Calculated properties

According to r2SCAN-L, Zn on the Pt site (5-fold site) in CaPt2GaSi (Cmme) (1 in every 12 substituted) (remark: doubtful: it includes the strain energy of another functional's geometry) has a ΔE_sub of 1.48 eV.

At the MS-PBEl level, P on the S site (next to 1 Ag, 1 In and 2 Sb) in AgInSbS4 (Imma) (1 in every 16 substituted) (remark: doubtful: it includes the strain energy of another functional's geometry) shows a ΔE_sub of 0.84 eV.

According to r2SCAN+D3(BJ)+SOC, Y substituting for Ba in Ba2ZnAl7 (P-4m2) (1 in 8) has a ΔE_sub of 0.03 eV.

According to HSE, Ga substituting for Ge in Pt3Ge2Si2 (P-1) (1 in 10) has a ΔE_sub of -0.21 eV.